[transition-state theory on ωB97M-V//r2SCAN+rVV10] a-HfO2 slab with 6.7 surface OH per nm², reaction O-H* + Hf(NMe2)4 → O-Hf(NMe2)3* + HNMe2 (Hf(NMe2)4 = tetrakis(dimethylamido)hafnium) at a full inhibitor layer of ethanol (bound by EtOH + OH* → C2H5O* + H2O; 5.9 per nm²), less one molecule per cell,, lateral cell area 1.19 nm², under 10 Pa of gas (remark: not checked against measurements; an unconfirmed saddle; one patch of a glass that a learned potential made; the separated products may be too high; with estimated vibrations): log10 of the net rate per site in s⁻¹, ignoring competing reactions (150 °C) = -4.5, log10 of the net rate per site in s⁻¹, ignoring competing reactions (250 °C) = -4.7, log10 of the net rate per site in s⁻¹, ignoring competing reactions (350 °C) = -4.8
[transition-state theory on rev-vdW-DF2//r2SCAN+rVV10] a-Si3N4 surface bearing 4.3 NH2 groups and 4.3 NH groups per nm², reaction [C2H3O2]* + Hf(OtBu)4 → OtBu* + [C2H3O2]Hf(OtBu)3 (Hf(OtBu)4 = tetrakis(tert-butoxo)hafnium) at a full inhibitor layer of acetic acid (bound by AcOH + NH2* → C2H3O2* + NH3; 4.3 per nm²), lateral cell area 1.16 nm², under 10 Pa of gas (remark: not checked against measurements; a higher saddle may lie on the way; crowded by its periodic images; from a constrained structure, not a true saddle; its edge-sharing tetrahedra may be unusually reactive; one patch of a glass that a learned potential made; the slab has a lower form; with estimated vibrations): log10 of the net rate per site in s⁻¹, ignoring competing reactions (150 °C) = -31.6, log10 of the net rate per site in s⁻¹, ignoring competing reactions (250 °C) = -26.9, log10 of the net rate per site in s⁻¹, ignoring competing reactions (350 °C) = -23.7